Simulation summary

| formula | case | theory | remark | result |
|---|---|---|---|---|
| isolated neutral Cu–In atom pair | lowest-energy spin-unrestricted solution found | scalar-relativistic r2SCAN | - | expectation value of the S² operator with the atoms 2.2 Å apart 0.00 |
| the gas-phase reaction C6H5NH2 + Si(O)(OSiH3)2 → Si(OH)(OSiH3)2(NHC6H5) | second reactant: a molecular model of a silanone, which is an Si=O; surface modeled: silica | transition-state theory with Eckart tunneling on PBE0-D3(BJ)//ωB97X-D3(BJ) | not checked against measurements; in ωB97M-V at 300 °C it's limited by collisions, so only an upper bound; overstated, as the saddle lies below the reactants | base-10 logarithm of the limiting high-pressure rate constant k∞ in cm³ molecule⁻¹ s⁻¹ at 100 °C -9.5; base-10 logarithm of the limiting high-pressure rate constant k∞ in cm³ molecule⁻¹ s⁻¹ at 200 °C -9.5; base-10 logarithm of the limiting high-pressure rate constant k∞ in cm³ molecule⁻¹ s⁻¹ at 300 °C -9.4; base-10 logarithm of the limiting high-pressure rate constant k∞ in cm³ molecule⁻¹ s⁻¹ at 400 °C -9.5 |